When K2H2MnOF5 [P21/m] is calculated with DFT-PBEsol (remark: not the ground state), the lattice parameter a is 5.881 Å, the lattice constant b is 8.146 Å and the unit cell dimension c is 6.356 Å.

We ran PBEsol+SOC on AsCr₂ [P4/nmm] (remark: doubtful) and found that its calculated band gap E_g is 0.00 eV.

When CaCl₈SrZn₂ [I-4] is calculated with DFT-r2SCAN, the effective mass of electrons is 0.42 m_e.

We ran DFT (LDA) on a neutral ruthenium-site vacancy (VRu) in Ca₃Ge₄Ru₄ [I-43m] (44-atom host supercell) and found that its near-Fermi-level density of states (DOS, window half-width ≈ 0.4 eV) is 0.524 states/eV per atom.

We ran DFT-PBEsol on IrO₆PoRb [P312] and found that its C44 is 12.52 GPa, its max. atomic spin moment m_s is 0.867 μB, its VRH Poisson's ratio is 0.314, its polycrystalline longitudinal sound velocity is 3.386 km s⁻¹, its aggregate shear-wave velocity V_S is 1.762 km s⁻¹ and its elastic Debye temperature θ_D is 224.9 K.

We ran PBEsol+D3(BJ) on orthorhombic copper germanium selenide [Imm2] and found that its near-Fermi-level density of states (DOS, window half-width ≈ 0.4 eV) is 0.214 states/eV per atom.

We ran EAM (force field) on the (001) surface of TiCu4 [Pnma] (6.4 Å film) and found that its surface energy is 1.64 J m-2.

When a (110)-oriented film of CuTi₄Zn (ca. 10 Å thick, outermost copper exchanged for silver) is calculated with DFT-HSE06, the calculated band gap E_g is 0.00 eV.